DFT results

compound & space group & case & method & remark & result \\
\hline
scission of Pt(CH$_3$)$_2$(CO)$_2$* into Pt(CH$_2$)(CH$_3$)(CO)$_2$* and H* on the (011) face of PtSi terminated by Si (axes b < a < c) & - & - & RPBE//rev-vdW-DF2 & this method puts whole depositions too far uphill & ΔE$_{rxn}$ (species adsorbed separately) -0.79 eV \\
wurtzite AlN & P63mc & interstitial C, net spin 2 μB at charge 0 and 1 μB at charge -1, in a metastable form at charge 0 & r²SCAN & the spin is unsure; such energies were too low in their lab check & vertical emission energy for radiative capture of an electron by the defect in charge state 0 0.68 eV; vertical photoionization energy for electron emission from charge state -1 2.85 eV; photon energy of vertical emission on hole capture at charge -1, if radiative 2.06 eV; E$_{opt}$ (vertical), hole photoionization to the valence band from charge 0 4.23 eV \\
near-interfacial N_Si defect with H incorporated in Al$_2$O$_3$-on-Si(001) & - & 3.5 Å into the silicon from its upper (001) interface with Al$_2$O$_3$ (interface 1) & r²SCAN & one site in one model; one charge is only metastable; the passivant doesn't stay bonded at the defect; the same calculation in HSE06 missed its lab check & (+1/0) charge transition level above the Si VBM -0.58 eV; (0/-1) charge transition level above the Si VBM 1.22 eV; (0/-2) charge transition level above the Si VBM 1.05 eV \\
amorphous InGaZnO4 of low density (5.24 g/cm³) & - & O atom (bonded to 3 In and 1 Zn; 2.67 Å from the defect) at interstitial H (charge -1; as a hydroxyl; nearest metals Ga at 2.4 Å, Zn at 2.8 Å, In at 2.9 Å, Ga at 3.0 Å and Ga at 3.2 Å) & HSE06 on r²SCAN geometries & such values missed their lab check; a learned potential made the glass; it may ionize in a larger cell; metals trap two of the electrons, and in HSE06 such forms are almost never as stable as charge +1; includes a lasting rearrangement of the glass & ¹⁷O quadrupole coupling constant (C_Q) 2.99 MHz \\
zinc-blende GaAs & F-43m & vacancy of As next to a vacancy of Ga, charge +1, spin 1/2, about Cs symmetry, nucleus: Ga with 4 As at 2.44 to 2.48 Å, 2.45 Å from the atom with the most spin, mean of 2 alike & DD-PBE0 on HSE06 geometries & sensitive to the k-mesh; the isotropic part lacks core polarization & ⁶⁹Ga isotropic hyperfine coupling -21.0 MHz; ⁶⁹Ga anisotropic hyperfine parameter b (A∥ = a + 2b) 6.38 MHz \\
α-cristobalite SiO2(101) with 4.9 single silanols per nm² & - & band of the O-H stretch of hydrogen-bonded OH bonded to Si (the higher in wavenumber of 2 such; one mode per cell) at the reacting site after the step O-H* + SiMe2(NMe2)2 → O-SiMe2(NMe2)* + HNMe2, 1.6 nm² cell & PBEsol & not checked against measurements; the product may have lower forms; rough, from few k-points & in-plane IR intensity per cell (x + y) 1100 km/mol \\
Br atom loss from gaseous MoO$_2$Br$_2$ to form MoO$_2$Br & - & - & r²SCAN-D4//ωB97X-D3(BJ) & not checked against measurements & dissociation energy at 0 K 3.79 eV \\
amorphous In-Ga-Zn-O (In:Ga:Zn = 1:3:2) & - & O atom (neighbours Ga at 1.85 Å (which has 4 O), Ga at 1.87 Å (4 O), Zn at 2.02 Å (4 O)), defect-free melt-quenched model 1, after rearrangement to a lower-energy configuration, 1 eV broadening, energies calibrated against the measured peak of ZnO & r²SCAN with half a core hole & not checked against measurements; a learned potential made the glass & absolute height of the 1st of 2 peaks in the oxygen K-edge absorption spectrum 1.52 Mb; maximum cross-section σ$_{max}$ of O K-edge absorption peak 2 of 2 0.49 Mb \\
dissociation of gaseous Ru(C$_6$H$_6$)(C$_4$H$_6$) into Ru(C$_4$H$_6$) and C$_6$H$_6$ & - & ligand: butadiene & PBE0-D3(BJ)//ωB97X-D3(BJ) & not checked against measurements & dissociation energy at 0 K 2.99 eV \\
gas-phase dissociative ionization e⁻ + ZnMe(hmds) → ZnMe⁺ + hmds + 2 e⁻ & - & hmds: bis(trimethylsilyl)amido & PBE0-D3(BJ)//ωB97X-D3(BJ) & not checked against measurements & thermochemical reaction threshold ΔE(0 K) 11.22 eV \\
the gas-phase dissociative ionization e⁻ + GeFI → GeF + I⁺ + 2 e⁻ & - & - & PBE0-D3(BJ)//ωB97X-D3(BJ) & not checked against measurements & thermochemical reaction threshold ΔE(0 K) 13.30 eV \\
a 6-atom W cluster on Ti(0001) & - & lowest heaped or upright form & PBEsol & the program warned about an electronic state; the slab's magnetism may be an artefact & minimum W-W interatomic distance in the cluster 2.42 angstrom; closest contact with a surface Ti atom 2.45 angstrom; net Hirshfeld spin moment of the cluster 0.0 μB; cluster–substrate binding energy excluding the relaxation of the detached cluster (positive = bound) 21.30 eV \\